Computed values

NaB2AsO6 in P-31c, #163
functional: DFT-HSE06
theoretical bandgap: 5.47 eV

AsOBr in P21, #4
functional: DFT-HSE06
theoretical bandgap: 2.82 eV